a mean-field microkinetic model on r²SCAN+rVV10//rev-vdW-DF2 (worse than guessing on published processes) predicts that Ir growth on Ir(111) by thermal ALD, half-cycle A: Ir(acac)(CO)2, half-cycle B: CH3OH (doses: 10 Pa for 2 s then 100 Pa for 10 s, with 5 s purges, acac: acetylacetonate) (remark: this model missed its lab check; the model has no sink for the precursor's carbon, so any that stays limits growth; no growth of Ir, with solid C favoured; that may be false, as this functional puts deposition too far uphill) has a net Ir growth per cycle (100 °C) of 0.00 atoms/nm², a net Ir growth per cycle (200 °C) of 0.00 atoms/nm² and a net Ir growth per cycle (300 °C) of 0.14 atoms/nm².

a mean-field microkinetic model on rev-vdW-DF2 (worse than guessing on published processes) gives two-step thermal ALD of IrSi on the Si termination of IrSi(011) (axis convention b < a < c) with the IrF6 half-cycle followed by the SiH3Cl half-cycle (doses: 10 Pa for 2 s then 100 Pa for 10 s, with 5 s purges) (remark: this model missed its lab check; some by-products' volatility is assumed; saturation is unsure, as dense layers rebuild the surface; no growth of IrSi; that may be false, as this functional puts deposition too far uphill) a net Ir growth per cycle (100 °C) of 0.00 atoms/nm² and a net Si growth per cycle (100 °C) of 0.00 atoms/nm².